{"compound": "AuScO2", "space_group": "P63/mmc", "method": "r²SCAN", "mean electron mass [m_e]": 0.70}
{"compound": "MgAuGa", "space_group": "P-62m", "method": "r²SCAN", "energy of formation [eV/atom]": -0.45}
{"compound": "BaGe2B2O8", "space_group": "P-3c1", "method": "GGA-PBEsol", "volume [Å³/atom]": 13.0}
{"compound": "BaAgTeBr", "space_group": "P4/nmm, No. 129", "system": "temperature: 300, bands: hse06, carriers: electrons, doping: 19", "method": "strained cells' levels (r²SCAN, without spin-orbit coupling)", "electrons' deformation potential [eV]": 2.2}
{"compound": "CaLa₃Si₈", "space_group": "P4̄m2, No. 115", "method": "r²SCAN+rVV10", "volume [Å³/atom]": 21.4}
{"compound": "AuTl2As", "space_group": "P63/mmc", "method": "GGA-PBEsol", "density [g/cm³]": 10.58, "states at Fermi level [per eV per atom]": 0.22}
{"compound": "BiTe₂", "space_group": "P4/nmm, No. 129", "system": "spin-restricted", "method": "r²SCAN", "density [g/cm³]": 8.06, "cohesive energy [eV/atom]": 2.32, "states at Fermi level [per eV per atom]": 0.561}
{"compound": "Li₂AgSb", "space_group": "F4̄3m, No. 216", "method": "HSE", "net moment [μB/atom]": 0.00}